Calculated properties

Zr5Pb3 in P63/mcm; DFT (r2SCAN); D_calc 9.47 g/cc; cohesion energy 4.99 eV per atom; D(E_F) 0.55 per eV per atom
Ca₂BeSb₂ in No. 72; r2SCAN+rVV10; D_calc 4.22 g/cc; decomposition energy ΔE_d (compound minus competing phases) -8 meV atom⁻¹; cohesion energy 3.66 eV per atom